Computed values

LDA predicts that wurtzite-structure AlN with 25% of its cation sites occupied by Sc ((0001) epitaxial film, +3% biaxial strain, alloy modeled by one Al36Sc12N48 SQS) (remark: not checked against measurements) has a vL along c at constant D of 8.53 km s⁻¹.